At the r2SCAN meta-GGA level, Sc on Zr's site in monoclinic ZrO2 (space group P21/c) (charge -1) (remark: such values missed their lab check, which had only other elements) shows a Zr 3d binding energy shift relative to defect-free bulk in the initial-state approximation (single atom 3.3 Å from the defect centre) of -0.24 eV, an average change in zirconium 3d binding energy from its perfect-crystal value for 4 atoms 3.4 Å from the defect center (initial-state approximation) of -0.22 eV, a Zr 3d binding energy shift relative to defect-free bulk in the initial-state approximation (single atom 3.5 Å from the defect centre) of -0.18 eV, a Zr 3d binding energy shift relative to defect-free bulk in the initial-state approximation (single atom 3.6 Å from the defect centre) of -0.22 eV and a Zr 3d binding energy shift relative to defect-free bulk in the initial-state approximation (single atom 3.9 Å from the defect centre) of -0.25 eV.